Computed values

We ran r2SCAN+rVV10 on rescaled r2SCAN geometries on interstitial C in CoTi [Pm-3m] (under 1 bar each of CH4 and H2, if no compound forms) (remark: not checked against measurements; run without spin, though r2SCAN and PBEsol would make the crystal ferromagnetic; beyond the dilute limit, so only a formal value) and found that its log10 of the carbon solubility (atoms per host atom) at 100 °C is 9.8, its log10 of the carbon solubility (atoms per host atom) at 400 °C is 7.8 and its log10 of the carbon solubility (atoms per host atom) at 800 °C is 7.1.
We ran PBE0-D4//rev-vdW-DF2 on gaseous Y2(OtBu)2(C5H5)4 in the saturated vapor over solid Y2(OtBu)2(C5H5)4 (molecular crystal, space group P21/c, 2 formula units per primitive cell, hypothetical packing copied from the Er analogue) (remark: the same calculation in rev-vdW-DF2 missed its lab check on differences between like compounds; melting and decomposition are ignored; this method overstates metal-organics' vapor pressures, on average over tenfold; a very soft mode may overstate the entropy and pressure) and found that its mole fraction in the saturated vapor at a total pressure of 1 Torr is 0.48.
When fluorine at an interstitial site paired with a tin-for-germanium substitution in zincblende SiGe (an ordered alloy, charge +1, C1 but nearly Cs symmetry, local vibrational mode: the 5th highest of 5 found about its light atoms, in a phonon gap) is calculated with r²SCAN (remark: the defect has a further local mode, which wasn't calculated), the squared amplitude of the normalized mass-weighted eigenvector on a Si atom 1.68 Å from the defect F is 0.21, the normalised kinetic energy distribution (KED) weight of the Si atom contributing more to the mode out of 2 nearby is 0.19, the fractional contribution of the defect's fluorine atom to the kinetic energy of the mode is 0.16, the mode kinetic energy fraction on the smaller contributor of 2 nearby Si atoms is 0.14 and the squared amplitude of the normalized mass-weighted eigenvector on a Sn atom 2.14 Å from the defect F is 0.06.
We ran HSE06 on hydrogen at an interstitial site paired with an yttrium-for-hafnium substitution in HZO [Pc] (polar orthorhombic phase, Hf and Zr in alternate (001) planes, charge +1, spin 1/2, about C1 symmetry, nucleus: Zr with 7 O at 2.06 to 2.24 Å, 2.16 Å from the atom with the most spin) (remark: the isotropic part lacks core polarization) and found that its axial hyperfine parameter b of ⁹¹Zr (defined by A∥ = a + 2b) is -0.62 MHz.
We ran rev-vdW-DF2 on SiH₂CH₃ adsorbed at 4.0 N(CH₃)₂ nm⁻² precoverage on the Si-terminated tetragonal WSi₂(112) surface (1.24 nm² cell) (remark: this method missed its lab check on clean surfaces) and found that its formation energy taking CH₄(g), SiH₄(g) and H₂(g) as reference states is -0.14 eV.
When OOH on Ru(0001) with 2.9 preadsorbed CH₂CHCH₂ per nm² (1.02 nm² cell) is calculated with RPBE//rev-vdW-DF2 (remark: the same calculation in rev-vdW-DF2 missed its lab check on clean surfaces; an adsorbed state may be short-lived; a bond is so stretched that an adsorbate may be little more than its pieces; includes a transfer of charge that depends on the cell, and is probably overstated), the coverage-induced change in adsorption energy from the clean surface (positive if weaker) is 0.55 eV.
When the reaction O-Ta(NMe2)4* + NH2 → O-Ta(NMe2)3(NMeCH2)* + NH3 (hydrogen abstraction by a radical; following O-H* + Ta(NMe2)5 → O-Ta(NMe2)4* + HNMe2; the grafted Ta is bonded to one O of the surface) on hydroxylated α-cristobalite SiO₂(101) (single silanols, 4.9 OH/nm²) (1.63 nm² cell) is calculated with HSE06-D3(BJ)//r2SCAN+rVV10, the theoretical electronic gap of the thin slab model with its surface states prior to the reaction step is 4.71 eV, the E_HOMO (slab, vs. vacuum, before reaction) is -5.67 eV, the lowest unoccupied orbital energy of the unreacted slab on the vacuum scale is -0.96 eV, the theoretical HOMO–LUMO gap of the thin slab at the TS (including surface states) is 2.45 eV, the theoretical E_LUMO − E_HOMO of the thin slab after the step (surface states counted, any volatile product removed) is 2.08 eV and the highest occupied level of the slab relative to the vacuum level after the reaction and removal of any gaseous product is -3.67 eV.
We ran rev-vdW-DF2 on the Rh(acac)3* → Rh(CH₃C(O)CHC(CH₂)O)(acac)2* + H* step on rhodium (211) bearing 4.5 adsorbed Si atoms per nm² (1.78 nm² cell, acac: acetylacetonate) and found that its C–H distance in the transition state, breaking bond is 1.52 Å, its ν‡ (magnitude of the imaginary frequency, fixed slab) is 937 cm⁻¹, its transition-state net Bader charge of the adsorbate is -1.46 e and its ZPE difference between transition state and initial state is -0.16 eV.
We ran r2SCAN on HSE06 geometries on a sulfur-for-carbon substitution paired with a gallium-for-silicon substitution in 4H-silicon carbide (4H polytype, charge 0, spin 1/2, on the hexagonal site of C and the hexagonal site of Si, about C1 symmetry, nucleus: Ga with 3 C at 1.94 to 1.95 Å and 1 S at 2.28 Å, part of the defect, 3.63 Å from the atom with the most spin) (remark: may not be the lowest state of this charge; the cell is far too small for this state; sensitive to the k-mesh) and found that its ⁶⁹Ga quadrupole coupling constant is 68.7 MHz and its net spin within the atom's Voronoi cell is 0.000 electrons.
We ran LAK on r2SCAN geometries on an In atom (bonded to 6 O at 2.06 to 2.30 Å) in a-In₂O₃ (defect-free, quenched sample 6) (remark: such values missed their lab check, which had only other elements; a learned potential made the glass) and found that its QCC C_Q for In-115 is 145 MHz.
We ran HSE06-D3//r2SCAN+rVV10 on PH3 adsorbed on Ge(111), with one Cl on each top Ge atom (coverage 0.80 per nm², intact) (remark: not checked against measurements) and found that its E_slab+ads − E_slab − E_ads,free is -0.17 eV.
When the reaction Cu(hfac)(cod)(g) + 1/2 N2H4(g) → Cu(s) + Hhfac(g) + cod(g) + 1/2 NHNH(g) (Hhfac: hexafluoroacetylacetone (enol), cod: 1,5-cyclooctadiene, hfac: hexafluoroacetylacetonate) is calculated with optB88-vdW//rev-vdW-DF2 (remark: this method missed its lab check, putting depositions too far uphill), the electronic energy of reaction is 0.75 eV, the ΔG_rxn (200 °C, each gas at 1 bar) is -0.17 eV, the ΔG_rxn (300 °C, each gas at 1 bar) is -0.35 eV and the ΔG_rxn (400 °C, each gas at 1 bar) is -0.51 eV.
We ran r2SCAN+rVV10 on tungsten disulfide [P6₃/mmc] (2H polytype, in tension along [10-10], other stresses relaxed) and found that its true stress σ at a tensile strain of 1% is 2.35 GPa, its true stress σ at a tensile strain of 2.5% is 5.62 GPa, its true stress σ at a tensile strain of 5% is 10.5 GPa, its true stress σ at a tensile strain of 7.5% is 14.7 GPa, its true stress σ at a tensile strain of 10% is 18.2 GPa and its true stress σ at a tensile strain of 12.5% is 21.2 GPa.
When dimolybdenum carbide [Pbcn] (ζ-Fe2N-type structure, axes a < c < b, in tension along [100], other stresses relaxed) is calculated with r²SCAN, the bond distance r_Mo–C (bond with the largest elongation, ε_tensile = 17.5%) is 2.177 Å.
We ran r²SCAN on an extra Rh atom in amorphous Ge2As3Se5 (charge +1, mean over cells' lowest sites) (remark: this method missed its lab check; a learned potential made the glass; the guest binds to a flaw of the glass in some cells) and found that its shortest Rh–X distance (X = any atom) is 2.35 Å.
We ran r²SCAN on O-site N near the a-HfO₂/a-In₃GaZn₂O₈ interface (0.5 Å into the amorphous In3GaZn2O8 from interface 1, at a site bonded to 1 Ga + 1 Hf + 1 Zn, Fermi level at the VBM of amorphous In3GaZn2O8, against N2 molecules and O2 molecules) (remark: one site in one model; includes a wider rearrangement of the stack; not converged with the cell's size; its depth differs with its charge; not checked against measurements) and found that its formation energy of the defect with charge q = +4 is 2.69 eV.